Task: estimate the r2SCAN on HSE06 geometries result for Ti on the Hf site next to Zr on the Hf site in baddeleyite-type HfO2 (charge -1, spin 1/2, about C1 symmetry, nucleus: Hf with 7 O at 2.04 to 2.29 Å, 3.22 Å from the atom with the most spin) (remark: hardly checked against measurements for such a metal; the isotropic part lacks core polarization).
Answer: Hf-177 isotropic HFCC 2.82 MHz and ¹⁷⁷Hf anisotropic hyperfine parameter b (A∥ = a + 2b) 0.15 MHz